Calculated properties

formula, functional, remark, bond dissociation energy (BDE) at 0 K [eV]
gas-phase atomization of GaCl to Ga + Cl, PBE0-D3(BJ)//ωB97X-D3(BJ), not checked against measurements, 4.73